Crystal  Space group  Case  Functional  Remark  Result
α-Al2O3  R-3c  Ca on Al's site, in its lowest form at each charge  HSE06  the supercell may bias an open shell's anisotropy; not checked against measurements  rate of change of formation energy with (001) in-plane biaxial tensile strain at charge 0 -353 meV/%; dE_f/dε for uniaxial stress ∥ [100] (ε > 0 in tension, q = 0, min. over orientations) -157 meV/%; strain derivative of the defect formation energy for uniaxial stress along [100] (tensile strain positive), charge state 0, maximum over defect orientations -105 meV/%
monoclinic O2Zr  -  point defect Fe_Zr, lowest-energy configuration for each charge state  HSE06  the supercell may bias an open shell's anisotropy; not checked against measurements  dE_f/dε_∥ ((001) biaxial strain, tension positive, charge state -2, E_F = E_VBM) -100 meV/%; dE_f/dε (uniaxial stress ∥ [100], tensile ε > 0, q = -2, E_F = E_VBM) -83 meV/%
rutile O2Sn  P4_2/mnm, tetragonal  point defect In_Sn, lowest-energy configuration for each charge state  HSEsol  the supercell may bias an open shell's anisotropy; not checked against measurements  dE_f/dε_∥ ((001) biaxial strain, tension positive, charge state +1, E_F = E_VBM) -92 meV/%; dE_f/dε (uniaxial stress ∥ [100], tensile ε > 0, q = +1, E_F = E_VBM) -18 meV/%
InGaZnO4 (indium gallium zinc oxide)  P2/m, monoclinic  point defect Zn_Ga, cation-ordered structure, lowest-energy configuration for each charge state  HSEsol  the supercell may bias an open shell's anisotropy; not checked against measurements  rate of change of formation energy with (001) in-plane biaxial tensile strain at charge 0 -48 meV/%; formation energy change per unit tensile strain under [100] uniaxial stress, defect charge 0 -15 meV/%
monoclinic HfO2  P21/c  C on O's site next to interstitial Li, in its lowest form at each charge  r2SCAN  the supercell may bias an open shell's anisotropy; not checked against measurements  rate of change of formation energy with (001) in-plane biaxial tensile strain at charge 0 -125 meV/%; formation energy change per unit tensile strain under [100] uniaxial stress, defect charge 0 -74 meV/%
cubic In2O3  -  point defect Hg_In, lowest-energy configuration for each charge state  HSE06  the supercell may bias an open shell's anisotropy; not checked against measurements  lowest (most negative or least positive) strain derivative of the formation energy among defect orientations, (001) biaxial tension, q = 0 -63 meV/%; maximum dE_f/dε over defect orientations for biaxial tensile strain in the (001) plane, charge state 0 -38 meV/%; dE_f/dε for uniaxial stress ∥ [110] (ε > 0 in tension, q = 0, min. over orientations) -40 meV/%; strain derivative of the defect formation energy for uniaxial stress along [110] (tensile strain positive), charge state 0, maximum over defect orientations 14 meV/%
beta-N4Si3  P6_3/m, hexagonal  C_N-V_N, lowest-energy configuration for each charge state  HSE06  the supercell may bias an open shell's anisotropy; not checked against measurements  dE_f/dε_∥ ((001) biaxial strain, tension positive, charge state -1, E_F = E_VBM) 13 meV/%; strain derivative of the defect formation energy for uniaxial stress along [100] (tensile strain positive), charge state -1, E_F at the VBM, minimum over defect orientations -114 meV/%; formation energy change per unit tensile strain under [100] uniaxial stress, highest value over orientations, q = -1, E_F at the valence band maximum 113 meV/%
HfZrO4 (hafnium zirconium oxide)  Pc, monoclinic  point defect Mn_Hf, ordered phase of the alloy, minimum-energy defect configuration at each q  HSE06  the supercell may bias an open shell's anisotropy; not checked against measurements  dE_f/dε_∥ ((001) biaxial strain, tension positive, charge state -1, E_F = E_VBM) 79 meV/%; dE_f/dε (uniaxial stress ∥ [100], tensile ε > 0, q = -1, E_F = E_VBM) 27 meV/%
beta-Ga2O3  C2/m, monoclinic  point defect Mn_Ga, lowest-energy configuration for each charge state  r2SCAN  the supercell may bias an open shell's anisotropy; not checked against measurements  dE_f/dε_∥ ((001) biaxial strain, tension positive, charge state -1, E_F = E_VBM) -122 meV/%; dE_f/dε (uniaxial stress ∥ [100], tensile ε > 0, q = -1, E_F = E_VBM) -29 meV/%
cubic O3Y2  Ia-3, cubic  V_O-V_Y, lowest-energy configuration for each charge state  DD-r2SCAN  the supercell may bias an open shell's anisotropy; not checked against measurements  minimum dE_f/dε over defect orientations for biaxial tensile strain in the (001) plane, q = -2, E_F at the VBM -112 meV/%; (dE_f/dε_∥)_max over orientations, (001) biaxial strain, tension positive, q = -2, E_F = E_VBM -76 meV/%; strain derivative of the defect formation energy for uniaxial stress along [110] (tensile strain positive), charge state -2, E_F at the VBM, minimum over defect orientations -87 meV/%; formation energy change per unit tensile strain under [110] uniaxial stress, highest value over orientations, q = -2, E_F at the valence band maximum 9 meV/%
B1 MgO  -  point defect N_O, lowest-energy configuration for each charge state  r2SCAN  the supercell may bias an open shell's anisotropy; not checked against measurements  rate of change of formation energy with (001) in-plane biaxial tensile strain at charge 0 -44 meV/%; dE_f/dε for uniaxial stress ∥ [110] (ε > 0 in tension, q = 0, min. over orientations) -42 meV/%; strain derivative of the defect formation energy for uniaxial stress along [110] (tensile strain positive), charge state 0, maximum over defect orientations 0 meV/%
α-quartz O2Si  -  point defect As_O, lowest-energy configuration for each charge state  HSE06  the supercell may bias an open shell's anisotropy; not checked against measurements  rate of change of formation energy with (001) in-plane biaxial tensile strain at charge 0 -118 meV/%; dE_f/dε for uniaxial stress ∥ [100] (ε > 0 in tension, q = 0, min. over orientations) -98 meV/%; strain derivative of the defect formation energy for uniaxial stress along [100] (tensile strain positive), charge state 0, maximum over defect orientations -34 meV/%
HfO4Si  I4_1/amd, tetragonal  point defect Mn_Hf, lowest-energy configuration for each charge state  DD-r2SCAN  the supercell may bias an open shell's anisotropy; not checked against measurements  dE_f/dε_∥ ((001) biaxial strain, tension positive, charge state -2, E_F = E_VBM) -74 meV/%; dE_f/dε (uniaxial stress ∥ [100], tensile ε > 0, q = -2, E_F = E_VBM) -35 meV/%
rutile GeO2  -  point defect Ru_Ge, lowest-energy configuration for each charge state  DD-r2SCAN  the supercell may bias an open shell's anisotropy; not checked against measurements  dE_f/dε_∥ ((001) biaxial strain, tension positive, charge state +1, E_F = E_VBM) -74 meV/%; dE_f/dε (uniaxial stress ∥ [100], tensile ε > 0, q = +1, E_F = E_VBM) -19 meV/%
hexagonal La2O3  P-3m1, trigonal  point defect N_O, lowest-energy configuration for each charge state  DD-r2SCAN  the supercell may bias an open shell's anisotropy; not checked against measurements  rate of change of formation energy with (001) in-plane biaxial tensile strain at charge 0 -30 meV/%; formation energy change per unit tensile strain under [100] uniaxial stress, defect charge 0 -6 meV/%
sinoite (N2OSi2)  -  point defect Cr_Si, lowest-energy configuration for each charge state  HSE06  the supercell may bias an open shell's anisotropy; not checked against measurements  rate of change of formation energy with (001) in-plane biaxial tensile strain at charge 0 -102 meV/%; formation energy change per unit tensile strain under [100] uniaxial stress, defect charge 0 -59 meV/%